Simulation summary

## ZrO2 (polar orthorhombic Pca2₁) doped with Sm on 6.25% of the cation sublattice and charge-balanced by vacancies on 1.56% of O sites, stress-free, one quasi-random Zr30Sm2O63 cell, single domain, axis 1 the long one and 3 along the polarization as counted from fluorite
r2SCAN results
remark: not checked against measurements
piezoelectric constant e33: -1.47 C/m²
piezoelectric constant e31: -1.69 C/m²
piezoelectric constant e32: -1.85 C/m²
piezoelectric constant e15: -0.27 C/m²
piezoelectric constant e24: 0.70 C/m²

## second transition state in the aqueous cleavage of the Si-N bond of Si(NH2)3-NHSiH3 (a cluster model of silicon nitride) by water (helped by acetic acid), 3 further explicit waters, etchant at 1 mol/L, associative path; at this point: H transfer
B3LYP-D4/C-PCM results
Si-N distance (bond to the leaving group): 1.759 Å
magnitude of the imaginary frequency: 724 cm-1